DFT results

Compound  Space group  System  Functional  Remark  Result  lab value
triclinic C6H4ClN3  P-1  -  r2SCAN+rVV10  doubtful  harmonic average of the effective mass of holes over crystal directions 4.028 m_0  -
rhombohedral LaKSSe  R3m  -  TASK  -  harmonic average of the effective mass of holes over crystal directions 0.935 m_0  -
Mg2Hg2SSe3  P3m1  -  MVS  -  harmonic average of the effective mass of holes over crystal directions 0.460 m_0  -
SrSiO3  Pm-3m  -0.5% biaxial strain in the (001) plane  PBEsol  doubtful  harmonic average of the effective mass of holes over crystal directions 0.857 m_0  -
tetragonal CuSrSeF  P4/nmm  -1.5% biaxial strain in the (001) plane  PBEsol  doubtful  harmonic average of the effective mass of holes over crystal directions 0.597 m_0  -
triclinic C5H7N11O6  P-1  at 2 GPa  rVV10  doubtful  harmonic average of the effective mass of holes over crystal directions 8.561 m_0  -
ZrSnSe2S2  P-4  +1.6% biaxial strain in the (110) plane  PBEsol  doubtful  harmonic average of the effective mass of holes over crystal directions 1.336 m_0  -
ZnAl2O4 spinel  Fd-3m  -0.5% uniaxial strain along [110]  r2SCAN  doubtful  harmonic average of the effective mass of holes over crystal directions 0.938 m_0  -
tetragonal TiZrGe2O8  I-4  +2.4% biaxial strain in the (001) plane  PBEsol  -  harmonic average of the effective mass of holes over crystal directions 0.973 m_0; total energy per atom referenced to zero strain 16.30 meV per atom; average in-plane stress (σ_xx + σ_yy)/2 (tensile > 0) 10.65 GPa  -
monoclinic PtZrHfS3Se3  Cm  -  TASK  -  harmonic average of the effective mass of holes over crystal directions 0.562 m_0; median ħω of optical transitions 4.023 eV  -
rhombohedral CS14  R-3m  at 3 GPa  rVV10  -  harmonic average of the effective mass of holes over crystal directions 2.172 m_0  -
orthorhombic potassium peroxide  Cmce  -1.5% uniaxial strain along [100]  LDA  doubtful  harmonic average of the effective mass of holes over crystal directions 3.362 m_0  -
α-nitrogen (N)  -  -  HSE06+D3(BJ)  doubtful  harmonic average of the effective mass of holes over crystal directions 8.545 m_0  -
trigonal PbBa2Te3  P-3m1  -2% biaxial strain in the (0001) plane  TPSS  -  harmonic average of the effective mass of holes over crystal directions 0.679 m_0  -
tetragonal Zr3Sr4O10  I4/mmm  +3% uniaxial strain along [100], other dimensions held  PBEsol  -  harmonic average of the effective mass of holes over crystal directions 1.476 m_0; total energy per atom referenced to zero strain 10.75 meV per atom; applied uniaxial stress (σ > 0 for tension) 7.779 GPa  -
monoclinic Sc3YLi4Te8  C2/m  -  r2SCAN  -  harmonic average of the effective mass of holes over crystal directions 0.273 m_0  -
spinel ZnGa2O4  Fd-3m  -0.8% uniaxial strain along [001]  PBEsol+U  doubtful  harmonic average of the effective mass of holes over crystal directions 1.710 m_0  -
Sr2PdH4  I4/mmm  -  PBEsol  -  harmonic average of the effective mass of holes over crystal directions 1.027 m_0; G_VRH 23.08 GPa; polycrystalline Young's modulus (Hill) 58.62 GPa; elastic stiffness constant C11 85.11 GPa; elastic stiffness constant C12 18.34 GPa  -
trigonal Sr3Al3Ge2TaO14  P321  -  WC  doubtful  harmonic average of the effective mass of holes over crystal directions 2.901 m_0  -
orthorhombic ordered SrTe0.25Se0.75  Imma  -  r2SCAN  -  harmonic average of the effective mass of holes over crystal directions 0.451 m_0; ΔE vs. P4/mmm order -1.435 meV per atom  -
trigonal Ge6SSe3Te2  P3m1  +1% biaxial strain in the (0001) plane  PBEsol  doubtful: the gap is so narrow that the bands may be inverted  harmonic average of the effective mass of holes over crystal directions 0.125 m_0  -
monoclinic PbN3Cl  P21/m  -  MS1  doubtful  harmonic average of the effective mass of holes over crystal directions 0.910 m_0  -
hexagonal diamond Si  P63/mmc  +2.25% shear strain between [0001] and [1-100]  MS0  -  harmonic average of the effective mass of holes over crystal directions 0.307 m_0; total energy per atom referenced to zero strain 1.908 meV per atom; shearing stress (τ) 1.353 GPa  unstrained Si (phase not stated): hole mass = 0.16 m_e (lowest hole mass)
Hf3ZrO8  R-3m  at 15 GPa  r2SCAN+rVV10  -  harmonic average of the effective mass of holes over crystal directions 0.702 m_0  -
orthorhombic Sr3SiO  Pnma  +4.5% shear strain between [010] and [001]  PBEsol  doubtful: the gap is so narrow that the bands may be inverted  harmonic average of the effective mass of holes over crystal directions 0.160 m_0  -
rhombohedral ScLiSeTe  R3m  -  SCAN+rVV10  -  harmonic average of the effective mass of holes over crystal directions 0.943 m_0  -
Ruddlesden-Popper strontium orthotitanate  I4/mmm  +0.5% biaxial strain in the (001) plane  PBEsol  -  harmonic average of the effective mass of holes over crystal directions 1.452 m_0; total energy per atom referenced to zero strain 0.476 meV per atom; average in-plane stress (σ_xx + σ_yy)/2 (tensile > 0) 1.337 GPa  -
rhombohedral Ga5In2P7  R3m  +3% uniaxial strain along [0001]  PBEsol  -  harmonic average of the effective mass of holes over crystal directions 0.250 m_0; total energy per atom referenced to zero strain 8.434 meV per atom; applied uniaxial stress (σ > 0 for tension) 4.241 GPa  -
tetragonal ZrSr2O2Se2  I4/mmm  -  LDA  -  harmonic average of the effective mass of holes over crystal directions 0.356 m_0; G_VRH 54.65 GPa; polycrystalline Young's modulus (Hill) 135.7 GPa; elastic stiffness constant C11 217.5 GPa; elastic stiffness constant C12 84.54 GPa  -
trigonal SiP2O6F2  P-3  -1.5% biaxial strain in the (0001) plane  rev-vdW-DF2  doubtful  harmonic average of the effective mass of holes over crystal directions 3.056 m_0  -
monoclinic zirconium molybdate  C2/m  -0.8% uniaxial strain along [001]  TASK  -  harmonic average of the effective mass of holes over crystal directions 2.450 m_0  -
orthorhombic C2N2Te  Cmce  -  rVV10  -  harmonic average of the effective mass of holes over crystal directions 1.036 m_0  -